Simulation summary

r2SCAN+D3(BJ) predicts that the point defect Ge_As (site 1 of 2) in Y₈SiAs₄S₃ (R-3m) (1 out of 8) has a density of states within about 0.4 eV of the Fermi energy of 0.206 states/eV per atom.

r²SCAN gives the point defect P_Se in famatinite-type Cu₃AsSe₄ (1 out of 16) a density of states within about 0.4 eV of the Fermi energy of 0.354 states/eV per atom.

r²SCAN predicts that the point defect P_O (site 7 of 7) in CsHS₂O₇ (P-1) (1 out of 28) has a calculated energy gap between occupied and unoccupied states of 2.051 eV.

HSE gives ordered In₀.₂Ga₀.₆Al₀.₂Sb (Cm) a minimum interatomic distance of 2.658 Å.

r²SCAN gives LaPt₂Zn₂ (I4/mmm) an a-axis lattice constant of 4.049 Å, a unit-cell edge length c of 11.85 Å, a density ρ of 11.28 g cm⁻³, a mean nearest-neighbour distance of 2.699 Å and a minimum interatomic distance of 2.581 Å.

HSE gives the (10-11) surface of WRh₃ (P6₃/mmc) (15.9 Å thick) a density of states within about 0.2 eV of the Fermi energy of 0.665 states/eV per atom.

DD-RSH-CAM gives the neutral point defect Va_S (next to 4 Cd) in ordered Cd₀.₅Zn₀.₅S (F-43m) (32-atom supercell) a calculated largest eigenvalue gap in the neighborhood of the Fermi level of 2.848 eV and a calculated energy gap between occupied and unoccupied states of 2.848 eV.

r2SCAN+D3(BJ) predicts that the neutral point defect Ti_Hf in ordered Hf₀.₅Ti₀.₅SSe (C2/m) (36-atom supercell) has an average outward displacement of the defect's nearest neighbors of -0.083 Å and a largest displacement of a host atom of 0.088 Å.

PET-OMat-S (machine-learned potential) predicts that FePd₃Cu (Cmcm) has a frequency of the lowest Γ-point optical mode (negative values denote imaginary frequencies) of 94.07 1/cm.

PET-OMat-S (machine-learned potential) gives Fe₃Co₄Ge₂ (P-3m1) a frequency of the lowest Γ-point optical mode (negative values denote imaginary frequencies) of 113.0 1/cm.

PBEsol+DMFT gives the (10-10) surface of NiCu₅ (P-3m1) (4.3 Å thick) a maximum PM-phase persistent d-shell moment of 0.350 Bohr magnetons, a largest instantaneous d-shell magnetic moment of 1.001 Bohr magnetons and a mass enhancement m*/m of 1.741.

r²SCAN predicts that ordered Ta₀.₆Nb₀.₄N (P-6m2) has an E_f of -1.33 eV per atom.

v2-sregTM gives the (11-20) surface of TaSnSe₂ (P6₃/mmc) (8.5 Å thick) (remark: doubtful) a density of states within about 0.2 eV of the Fermi energy of 0.336 states/eV per atom.

GGA-PBEsol gives MgRuRhSi (F-43m) a second-order elastic constant C44 of 92.36 GPa, a ν_VRH of 0.286, a polycrystalline P-wave velocity of 6.507 km s⁻¹, an aggregate shear-wave velocity VS of 3.564 km s⁻¹ and a Debye temperature ΘD from the average sound velocity of 502.8 K.

HISS gives the (100) surface of La₅NS₄ (R-3m) (13.6 Å thick) a work function Φ of 3.51 eV.

HSE gives W substituting for Fe (site 4 of 5) in Fe7Pt3Ni2 (P2/m) (1 in 14) (remark: doubtful: the cells may be in different spin or electronic states, so their differences needn't come from the stated change) a substitution energy of 1.63 eV.